DFT results

Crystal, Symmetry, System, Method, Remark, Result
Pb2ScBiSn2O9, "Cmmm, #65", -, MACE-MPA-0 (machine-learned potential), -, volume 14 Å³ per atom
vanadium tantalum silicide (VTa2Si2), "P4/mbm, #127", -, MACE-MPA-0 (machine-learned potential), -, energy of formation -0.5 eV per atom
Ta-Al compound Ta4Al3, "I4/mmm, #139", -, r²SCAN, -, volume 17 Å³ per atom
titanium oxide (Ti4O5), "I4/m, #87", -, GGA-PBEsol, -, volume 10 Å³ per atom
barium bismuth phosphide (Ba3Bi2P4), "C2/c, #15", -, r²SCAN, doubtful: it includes the strain energy of another functional's geometry, energy of formation -0.7 eV per atom
YAgSeTe, "R-3m, #166", on the lattice of LaAgSeTe, r²SCAN0, -, calculated band gap 3.2 eV
magnesium platinum silicide (Mg2Pt2Si3), "C2/m, #12", -, r²SCAN, -, volume 16 Å³ per atom
Sr2FeAsO6, "I4/m, #87", spins alternating (110) planes, GGA-PBEsol, -, onset of strong absorption (10 per μm) 1.789 eV; reflectance at 589 nm 35.99 %; refractive index at 589 nm 3.174; extinction coefficient at 589 nm 1.553; refractive index at 193 nm 2.120; extinction coefficient at 193 nm 0.220
Pd-Ni-In-Bi compound PdNiIn2Bi, "P3m1, #156", -, PET-OMat-S (machine-learned potential), -, volume 21 Å³ per atom
CoNi3GeSi3, "R3, #146", +3% biaxial strain in the (0001) plane, GGA-PBEsol, -, "density of states within about 0.2 eV of the Fermi level 0.376 states/eV per atom; energy relative to the unstrained cell 17.37 meV/atom; mean in-plane stress, positive in tension 7.630 GPa"
Ru-Co-Al compound RuCo5Al4, "P4/mmm, #123", at 5 GPa, MN15-L, -, net moment 0.4 μB per atom
Ti-Cu-Al compound Ti2Cu3Al, "Cmmm, #65", -, PBEsol+DMFT, -, largest lasting moment of a d shell in the paramagnet 0.434 μB; largest instantaneous moment of a d shell 1.711 μB; mass enhancement of the quasiparticles 1.365